{"formula": "a free-standing (100) film of 10 cation layers cut from tetragonal (P42/nmc) HfO2", "case": "indexed on a 3.6 × 3.6 × 5.2 Å cell, bare", "xc": "r2SCAN+rVV10", "remark": "not checked against measurements; it may have no barrier to the lower form; only metastable", "surface stress fxx (x along the 5.16 Å cell edge, tensile > 0) [N/m]": 1.77, "surface stress perpendicular to the 5.16 Å cell edge (tensile positive) [N/m]": 9.71, "magnitude of the surface stress fxy (x along the 5.16 Å cell edge) [N/m]": 0.10}